First-principles data

ordered NiGe$_{0.375}$Si$_{0.625}$ in Pm, monoclinic, under biaxial strain of -1.5% in the (001) plane
functional: PET-OMat-S (machine-learned potential)
energy relative to the unstrained cell: 4.045 meV/atom
mean in-plane stress, positive in tension: -3.456 GPa

WMoO6 in P4mm, -1% biaxial strain in the (001) plane
functional: DFT-PBE
energy relative to the unstrained cell: 3.426 meV/atom
mean in-plane stress, positive in tension: -3.628 GPa

GeSi$_{2}$O$_{6}$ in C222, orthorhombic, +1.5% strain applied along the [010] axis
functional: rigid-ion Morse (force field)
energy relative to the unstrained cell: 1.117 meV/atom
uniaxial stress, positive in tension: 1.620 GPa

ordered Cd$_{0.25}$Mg$_{0.5}$Zn$_{0.25}$O in Amm2, orthorhombic, under biaxial strain of +2.4% in the (001) plane
functional: PET-OMAD-S (machine-learned potential)
energy relative to the unstrained cell: 7.729 meV/atom
mean in-plane stress, positive in tension: 3.789 GPa

Na$_{2}$SO in P31m, trigonal, under biaxial strain of +1% in the (0001) plane
functional: DFT-PBE
energy relative to the unstrained cell: 0.597 meV/atom
mean in-plane stress, positive in tension: 0.636 GPa

manganese vanadium oxide MnVO$_{4}$ in P2$_{1}$/c, monoclinic, under biaxial strain of +2.4% in the (010) plane
functional: MACE-MPA-0 (machine-learned potential)
energy relative to the unstrained cell: 8.459 meV/atom
mean in-plane stress, positive in tension: 5.325 GPa

GeSi$_{2}$N$_{4}$ in Cc, monoclinic, +0.5% strain applied along the [010] axis
functional: DFT-PBE
energy relative to the unstrained cell: 0.255 meV/atom
uniaxial stress, positive in tension: 1.718 GPa

strontium hafnium tin oxide Sr$_{2}$HfSnO$_{6}$ in I4/m, tetragonal, under biaxial strain of -0.5% in the (001) plane
functional: SevenNet-0 (machine-learned potential)
energy relative to the unstrained cell: 0.552 meV/atom
mean in-plane stress, positive in tension: -1.286 GPa

ordered Sc$_{0.75}$Ga$_{0.25}$N in P4/mmm, tetragonal, shear strain of +1.2% between the [100] and [001] directions
functional: DFT-PBEsol
energy relative to the unstrained cell: 0.769 meV/atom
shear stress: 1.903 GPa

InGa3As4 in Amm2, +4.5% biaxial strain in the (001) plane, other dimensions held
functional: SevenNet-0 (machine-learned potential)
energy relative to the unstrained cell: 32.76 meV/atom
mean in-plane stress, positive in tension: 4.212 GPa

Mn$_{2}$ZnAl intermetallic in P4/mmm, tetragonal, shear strain of +0.75% between the [110] and [001] directions
functional: PET-OMat-S (machine-learned potential)
energy relative to the unstrained cell: 0.235 meV/atom
shear stress: 0.771 GPa

ordered In$_{0.25}$Ga$_{0.75}$Se$_{0.5}$S$_{0.5}$ in P3m1, trigonal, under biaxial strain of +2% in the (0001) plane
functional: PET-OMat-S+D3(BJ) (machine-learned potential)
energy relative to the unstrained cell: 6.372 meV/atom
mean in-plane stress, positive in tension: 2.036 GPa